Calculated properties

* intermetallic RbLi₂AcBi₂ (P3̄m1), (112̄0) facet, 7.3 Å slab: HSE06 surface energy σ 0.55 J m-2
* Sc2MnNi2 (C2/m), Pt substituting for Ni, 1 in 12: r2SCAN substitution energy -1.62 eV
* calcium chromium fluoride CaCrF₆ (R3̄), neutral missing fluorine atom, 32-site supercell: r²SCAN+rVV10 calculated largest eigenvalue gap in the neighborhood of the Fermi level 1.589 eV, calculated energy of the lowest unoccupied state relative to the highest occupied state 0.000 eV
* scandium copper silicide ScCu₂Si (Cmcm), (001) facet, 6.3 Å slab: WC (remark: doubtful: it includes the strain energy of another functional's geometry) surface energy σ 2.14 J m-2
* molybdenum nitride Mo₃N₂ (R3̄m), (101̄1) facet, 9.8 Å slab: r2SCAN calculated Eg 0.00 eV
* tantalum manganese germanide Ta₂Mn₃Ge (R3̄m): PBEsol DOS within ~0.4 eV of EF 0.953 states/eV per atom, spin polarization near EF 45.99 %, maximum atom-resolved spin moment 1.119 Bohr magnetons
* intermetallic Ir₃Co₄ (R3m), (112̄0) facet, 5.2 Å slab: r2SCAN DOS within ~0.2 eV of EF 0.988 states/eV per atom, spin polarization near EF -22.01 %, maximum atom-resolved spin moment 2.166 Bohr magnetons
* intermetallic RhSn₂ (Fm3̄m): PBEsol DOS within ~0.2 eV of EF 0.396 states/eV per atom, average band velocity magnitude at EF 8.149 10⁵ m/s, Hill-averaged shear modulus GH 34.04 GPa, Young's modulus (Voigt–Reuss–Hill average) 92.94 GPa, elastic constant C11 164.8 GPa, elastic constant C12 89.95 GPa